Computed values

| Formula | Space group | lab value | Theory | Remark | Total magnetic moment per atom [μB/atom] |
|---|---|---|---|---|---|
| Cs$_{3}$OCl | Pnma | - | PBE | - | 0.00 |
| FeSi-type manganese monosilicide | - | saturation moment per atom 0.2 μB (B20, spontaneous moment per Mn; helimagnetic in zero field) | PBE | - | 0.49 |
| Ir$_{4}$FeMn | P4/mmm | - | r²SCAN | - | 0.00 |
| InCo$_{2}$Nb$_{2}$ | P4/mbm | - | r²SCAN | - | 0.00 |
| orthorhombic FeKBr4 | Pnma | - | r2SCAN+rVV10 | - | 0.00 |
| Sn$_{2}$CuYLi$_{4}$ | R3m | - | r²SCAN | - | 0.00 |
| RbKO | P-43m | - | r²SCAN | - | 0.00 |
| Yb$_{3}$SiO$_{5}$ | I4/mcm | - | r²SCAN | - | 0.00 |
| strontium carbonate | R3m | - | HSE06 | - | 0.00 |
| AgCdVO4 | I-4 | - | r²SCAN | - | 0.00 |
| InCuNiMn | F$\bar{4}$3m | - | r²SCAN | - | 1.06 |
| MgSnC$_{2}$O$_{6}$ | R$\bar{3}$ | - | r²SCAN | - | 0.00 |
| ThCaF$_{6}$ | Cmmm | - | PBEsol | - | 0.00 |
| Cr$_{3}$O$_{7}$Se$_{2}$F$_{5}$ | P1 | - | r2SCAN+rVV10 | - | 0.00 |
| manganese tungstate | F$\bar{4}$3m | - | r2SCAN+U | - | 0.00 |
| Fe$_{4}$Ba$_{3}$O$_{8}$Br$_{2}$ | R$\bar{3}$ | - | PBE | - | 0.00 |
| FeVH | P4/nmm | - | r²SCAN | - | 0.00 |
| Ba4TiSnO8 | Cmmm | - | r²SCAN | - | 0.00 |
| potassium chromium disulfide | R$\bar{3}$m | - | r²SCAN | the magnetic order is undecided | 0.75 |
| triclinic Fe4YBaO7 | P1 | - | r2SCAN+U | - | 0.08 |
| ReWHfScC$_{4}$ | P3m1 | - | r²SCAN | - | 0.00 |
| sodium metaborate | Fd$\bar{3}$m | - | PBE | - | 0.00 |
| MgCa$_{2}$Li$_{3}$ | R$\bar{3}$m | - | r2SCAN+rVV10 | - | 0.00 |
| ThCr2Si2-type Pd$_{2}$BaAs$_{2}$ | - | - | r2SCAN+rVV10 | - | 0.00 |
| PtLi$_{2}$H$_{4}$ | I4/mmm | - | r2SCANh | - | 0.00 |
| Al$_{3}$La$_{4}$O$_{10}$ | I4/mmm | - | PBE | - | 0.00 |
| BaAgP7 | P21 | - | r²SCAN | - | 0.00 |
| Ti$_{2}$O$_{3}$F | Imm2 | - | r²SCAN | the magnetic order is undecided | 0.17 |
| MgLi$_{4}$Te$_{3}$ | P$\bar{4}$3m | - | r2SCAN+rVV10 | - | 0.00 |
| V$_{3}$MnO$_{4}$ | I4/mmm | - | r2SCAN+U | the magnetic order is undecided | 0.00 |
| Ni$_{4}$O$_{3}$F$_{2}$ | P$\bar{3}$m1 | - | PBE | - | 0.00 |
| Ni$_{2}$Fe$_{6}$N | I4/mmm | - | PBE | - | 1.70 |